Formula, Space group, Case, Method, Remark, Result
4H-SiC, "P63mc, no. 186", "substitutional vanadium on the silicon site complexed with a carbon-site vacancy, on the hexagonal site of C and the quasi-cubic site of Si, magnetic moment 0 μB at charge -1 and 1 μB at charge -2, metastable configuration at charge -1", HISS + one-dimensional multiphonon theory with HSE06 coupling, "may be a broken-symmetry spin state; such values missed their lab check badly, and real capture can be far faster", electron capture cross section by direct multiphonon emission at 300 K for the defect in charge state -1 4.6e-19 cm²
F absorbed interstitially beneath the Si/Ti mixed-terminated (131) surface of C54-type TiSi2, -, "axes a < b < c, the most weakly bound atom of an adsorbed layer of 9.5 F atoms/nm² (7 per cell), with the others left on the surface, most stable site 2.15 to 4.3 Å deep", RPBE on rescaled rev-vdW-DF2 geometries, "the same calculation in rev-vdW-DF2 missed its lab check on pure metals; metastable, as a structure with a displaced host atom lies lower; reference state: metastable, as a structure with a displaced host atom lies lower", relative energy vs. surface F 3.45 eV
P-decorated Σ5 (210)[001] symmetric tilt grain boundary in bcc W, -, "sitting substitutionally on W positions, solute excess counted as 1.11 solute atoms per nm²", r2SCAN + Landauer transport, this method missed its lab check on pure metals' clean boundaries; the functionals differ widely on the added resistance; may not be converged, excess specific resistance relative to the clean boundary 0.030 fΩ m²; areal resistance 1.45 fΩ m²; average electron reflection coefficient 55.3 %; Landauer G/A 0.3814 ×10¹⁵ S/m²
amorphous phase of In-Ga-Zn-O with 10:1:1 cation stoichiometry, -, "O atom (bonded to 4 In; 3.02 Å from the defect) at interstitial H (charge -1; as H on metal; nearest metals In at 1.7 Å, Zn at 2.2 Å, Ga at 3.0 Å, In at 3.1 Å and In at 3.5 Å)", r2SCAN, "not checked against measurements; a learned potential made the glass; usually not the lowest form at this charge; includes a lasting rearrangement of the glass; without the cell's charged background, about 0.2 eV higher per unit of positive charge; with the core hole its sign may differ", "O 1s XPS binding energy shift (initial-state approximation) referenced to the mean of all O sites in the defect-free film -0.09 eV; O 1s BE shift (initial state only, same atom, defective minus pristine) -0.21 eV"
Si-Si oxidation in Si(SiH3)3-SiH3 (Si cluster model) by aqueous H2O2 + NH3, -, "multi-step oxidation pathway, 3 extra explicit waters, 1 mol L⁻¹ pre-associated etchant", r2SCAN-D4/SMD//B3LYP-D4, this method missed its lab check; the vibrations don't confirm a saddle, Gibbs free energy change at 25 °C from the separated reactants to transition state 1 (Si-O bond-forming step) 59.4 kJ/mol
adsorbate-free Si(001)-(2x1), -, "band of the rock of GeH2 bonded to Ge (mixed with the rock of GeH2 bonded to two Ge; one mode per cell) at the reacting site after the step Ge2H6(g) → Ge2H5* + H* (at neighbouring atoms of two dimers in one row (bare Si and bare Ge)), simulation cell of 2.4 nm²", r2SCAN+rVV10, the product may have lower forms, harmonic frequency ω 418 1/cm; harmonic frequency of the deuterated isotopologue (D replacing H) 309 1/cm
A-type La2O3, -, "Sn_La center, total spin moment of 0 μB in the +1 charge state and 1 μB in the 0 charge state, with a metastable structure in the 0 charge state", HISS, one charge is never the lowest (negative U); one vibration describes it poorly; from an extrapolated curve; such values missed their lab check, mean number of phonons emitted (Huang–Rhys factor) on relaxing in charge state 0 from the charge +1 geometry 94
Zn0.67Mg0.33O in the zinc blende structure with lithium occupying 4.17% of the cation sites and compensating vacancies at 2.08% of the oxygen sites, -, "relaxed lattice parameters and positions (zero stress), one Zn30Mg16Li2O47 SQS, no configurational averaging", r2SCAN+rVV10, not checked against measurements, total energy difference with respect to the wurtzite phase 33.5 meV per formula unit